Calculated properties

With optB86b-vdW, we obtain for Zr2PtNi [Pmn21, #31] (remark: doubtful: it includes the strain energy of another functional's geometry) an E_f of -0.79 eV/atom.

Calculations on Zn substituting for Al (site 1 of 2) in Cu5Al [P3m1] (16.7% Zn) with r2SCAN meta-GGA yield a DOS within ~0.4 eV of EF of 0.294 states/eV per atom.

Calculations on PdAu2Sn2Sb2 (010) [C2/m, #12] (t_film = 10.6 Å) with HSE06 hybrid DFT yield a vacuum work function of 4.55 eV.

With HSE06 hybrid DFT, we obtain for VCr2Pt8 (001) [Immm, #71] (t_film = 17.3 Å) a DOS within ~0.2 eV of EF of 0.416 states/eV per atom, a spin polarisation in the vicinity of the Fermi level of 18.92 % and a largest local spin magnetic moment μ_spin of 3.676 Bohr magnetons.